Calculated properties

| Compound | System | Method | Remark | Result |
|---|---|---|---|---|
| reaction of 1,3-cyclohexadiene (chd*) to cyclo[CH<sub>2</sub>CHCHCHCHCH]* + H* on CH<sub>2</sub>CHCH<sub>2</sub>-covered Ir(111) with 2.9 CH<sub>2</sub>CHCH<sub>2</sub> per nm² | 1.03 nm² cell, chd: 1,3-cyclohexadiene | harmonic transition-state theory on r2SCAN+rVV10//rev-vdW-DF2 | the same calculation in rev-vdW-DF2 missed its lab check on clean surfaces' barriers; the layer rearranges into a higher form than its reference, and a lower one may exist; any barrier to entering the layer is left out; may be too fast, as any rise to the separated fragments isn't counted | log10 of the reaction probability per collision from the gas (300 °C, if the layer doesn't block it) 0.0 |
| the reaction Ru(CH2CHCHCH2)(CO)3* → Ru(CH2CHCHCH2)(CO)2* + CO* on Ru(0001) precovered with 7.5 CO per nm² | 1.59 nm² cell | harmonic transition-state theory on RPBE//rev-vdW-DF2 | the saddle has no imaginary mode on a rigid slab; may be too fast, as any rise to the separated fragments isn't counted | log10 of the reaction probability per collision from the gas (300 °C, if the layer doesn't block it) -15.0 |
| reaction MoH2(EtCp)2* → MoH2(cyclo[C(CH2CH2)CHCHCHCH])(EtCp)* + H* on Mo(110) precovered with 9.1 H per nm² | slab cell with a surface area of 1.75 nm² | harmonic transition-state theory on RPBE//rev-vdW-DF2 | may be too fast, as any rise to the separated fragments isn't counted | log10 of the reaction probability per collision from the gas (300 °C, if the layer doesn't block it) -0.9 |
| reaction Ni(iPr-amd)2* → Ni(CH3CH(CH3)NC(CH3)NC(CH3)CH3)(iPr-amd)* + H* on Al/Ni-terminated NiAl(110) precovered with 8.5 H per nm² | 1.64 nm² cell, iPr-amd: N,N'-diisopropylacetamidinate | harmonic transition-state theory on rev-vdW-DF2 | this method missed its lab check on clean surfaces' barriers; the barrier may be far too high, as the path may not begin at the reactant's lowest pose; the surface itself rearranges; any barrier to entering the layer is left out; may be too fast, as any rise to the separated fragments isn't counted | log10 of the reaction probability per collision from the gas (300 °C, if the layer doesn't block it) -0.7 |
| the reaction Ta(CH3)3Cl2* → Ta(CH3)3Cl* + Cl* on Si-terminated TaSi2(10-12) precovered with 6.5 CH3 per nm² | 1.53 nm² cell | harmonic transition-state theory on optB88-vdW//rev-vdW-DF2 | the same calculation in rev-vdW-DF2 missed its lab check on clean surfaces' barriers; the saddle has no imaginary mode on a rigid slab; the surface itself rearranges; the layer rearranges into a higher form than its reference, and a lower one may exist; may be too fast, as any rise to the separated fragments isn't counted | log10 of the reaction probability per collision from the gas (300 °C, if the layer doesn't block it) -21.5 |
| surface reaction SiH<sub>2</sub>I<sub>2</sub>_ad → SiHI<sub>2</sub>_ad + H_ad on Si-terminated WSi<sub>2</sub>(112) (tetragonal phase) in the presence of 14.5 coadsorbed F per nm² | slab cell with a surface area of 1.24 nm² | harmonic transition-state theory on rev-vdW-DF2 | this method missed its lab check on clean surfaces' barriers; the layer has a lower arrangement that the search missed; the surface itself rearranges; counts from the reactant's rearranged layer; may include a further rebuilding of the surface; only an estimate, as no saddle converged | log10 of the reaction probability per collision from the gas (300 °C, if the layer doesn't block it) -13.2 |
| acac dissociation from adsorbed Rh(acac)(CO)<sub>2</sub> into Rh(CO)<sub>2</sub>* + acac* on B-precovered Rh(211) (11.2 B/nm²) | 1.78 nm² cell, acac: acetylacetonate | harmonic transition-state theory on rev-vdW-DF2 | this method missed its lab check on clean surfaces' barriers; no saddle, and the path may rise further; may be too fast, as any rise to the separated fragments isn't counted | log10 of the reaction probability per collision from the gas (300 °C) 0.0 |
| the reaction SiHCl3* → SiHCl2* + Cl* on Si-terminated tetragonal MoSi2(112) precovered with 3.6 (Cp) per nm² | 1.65 nm² cell | harmonic transition-state theory on RPBE//rev-vdW-DF2 | the barrier may be too high, as the path starts above the reactants' lowest state; the layer rearranges into a higher form than its reference, and a lower one may exist; the search may have missed a lower arrangement of the layer; DFT didn't follow the whole path | log10 of the reaction probability per collision from the gas (300 °C, if the layer doesn't block it) -33.8 |
| HI* → H* + I*, NiSi(111), Ni/Si-terminated, 6.0 I·nm⁻² pre-adsorbed | slab cell with a surface area of 1.16 nm² | harmonic transition-state theory on RPBE//rev-vdW-DF2 | - | log10 of the reaction probability per collision from the gas (300 °C, if the layer doesn't block it) -13.6 |
| SiHCl<sub>3</sub>* → SiHCl<sub>2</sub>* + Cl* over Si-terminated NbSi<sub>2</sub>(10-12) in the presence of 3.9 CH<sub>3</sub>O per nm² | slab cell with a surface area of 1.53 nm² | harmonic transition-state theory on r2SCAN+rVV10//rev-vdW-DF2 | the same calculation in rev-vdW-DF2 missed its lab check on clean surfaces' barriers; the path may rise further; only an estimate, as no saddle converged; may be too fast, as any rise to the separated fragments isn't counted | log10 of the reaction probability per collision from the gas (300 °C, if the layer doesn't block it) -3.4 |
| dissociation of adsorbed SiHCl<sub>3</sub> into SiCl<sub>3</sub>* and H* on Si-terminated CoSi<sub>2</sub>(111) bearing 3.4 acetylacetonate per nm² | 1.49 nm² cell, acac: acetylacetonate | harmonic transition-state theory on RPBE//rev-vdW-DF2 | the layer has a lower arrangement that the search missed; counts from the reactant's rearranged layer; the barrier may be too low, as DFT didn't follow the whole path; a lower path may have been missed; may be too fast, as any rise to the separated fragments isn't counted | log10 of the reaction probability per collision from the gas (300 °C, if the layer doesn't block it) -31.0 |
| reaction AlH3(N(CH3)3)* → AlH2(N(CH3)3)* + H* on Al-terminated Al3Ti(110) precovered with 17.9 Ti per nm² | slab cell with a surface area of 1.4 nm² | harmonic transition-state theory on rev-vdW-DF2 | this method missed its lab check on clean surfaces' barriers; the surface itself rearranges; the program warned about an electronic state; may be too fast, as any rise to the separated fragments isn't counted | log10 of the reaction probability per collision from the gas (300 °C) 0.0 |